crystal  symmetry  case  theory  remark  result
ErZnAl  P63/mmc  (0001) surface, ending in ZnAl over Er and, on the other side, ending in Er over ZnAl  DFT (r2SCAN)  -  mean surface excess energy per unit area 1.39 J m-2; azimuthally averaged mean surface stress (tensile > 0) 0.5 N/m
NdFeO3  No. 62  (100) facet, outermost layer 2 O, subsurface Nd  r2SCAN+U  -  Δz of surface O (positive away from the slab center) -0.25 Å
monoclinic ZrO2  P21/c  Bi on Zr's site  r2SCAN with HSE06 band edges  further charges may be stable  luminescence band width at 300 K for capture of an electron by the defect with charge +1 0.67 eV
TaVSe3  No. 12  -  r2SCAN+rVV10  -  electron affinity of the monolayer 4.94 eV; overall nucleus-to-nucleus thickness of the 2D sheet 4.56 Å; layer strain upon isolation from the bulk 0.0 %; center-to-center distance between adjacent layers in the bulk 6.64 Å; minimum interlayer atom–atom distance 3.60 Å